* CoCu [P-6m2], neutral Cu vacancy, 36-atom cell: DFT-PBEsol average DOS within approximately ±0.4 eV of the Fermi level 1.056 states/eV per atom, spin polarisation in the vicinity of the Fermi level -63.92 %, maximum local spin moment 1.550 μ_B
* orthorhombic palladium monosilicide, Ga_{Si}, 25% Ga-doped: DFT-PBE average DOS within approximately ±0.4 eV of the Fermi level 0.244 states/eV per atom
* Ga4In4Sb7As [Pm]: DFT-PBE average DOS within approximately ±0.4 eV of the Fermi level 0.077 states/eV per atom, mixing enthalpy with respect to R3m InGaSb2 and R3m InGaAs2 18.16 meV atom⁻¹
* C15 Bi2Cs: DFT (r2SCAN) (remark: doubtful) average DOS within approximately ±0.4 eV of the Fermi level 0.331 states/eV per atom
* Ti7HfSi8 [Pm], neutral H_{i}, simulation box of 32 atoms: PW91 average DOS within approximately ±0.4 eV of the Fermi level 0.395 states/eV per atom
* Al4Ba [I4/mmm], with +1.5% equibiaxial strain applied parallel to (001): DFT-PBEsol average DOS within approximately ±0.4 eV of the Fermi level 0.289 states/eV per atom
* Mo2WNbS8 [P3m1], neutral V_{S} (site 4 of 8), simulation box of 36 atoms: GFN1-xTB (tight binding) average DOS within approximately ±0.4 eV of the Fermi level 0.292 states/eV per atom
* AuLaGe [P63mc], Al_{Ge}, 25% Al-doped: PBE+D3(BJ) average DOS within approximately ±0.4 eV of the Fermi level 0.405 states/eV per atom
* Ni4HfP2 [P42/mnm]: DFT (r2SCAN) average DOS within approximately ±0.4 eV of the Fermi level 0.647 states/eV per atom
* Sn2Ge3Si3 [P1], P substituting for Ge (site 2 of 6), 1 in 12: DFT-PBEsol average DOS within approximately ±0.4 eV of the Fermi level 0.129 states/eV per atom
* barium iron tantalate [P4/mmm], H_{O} (next to 2 Fe), 16.7% H-doped: revTPSS average DOS within approximately ±0.4 eV of the Fermi level 0.133 states/eV per atom, spin polarisation in the vicinity of the Fermi level -47.91 %
* W2Ta2SSe7 [Pm]: r²SCAN+D3(BJ) average DOS within approximately ±0.4 eV of the Fermi level 0.317 states/eV per atom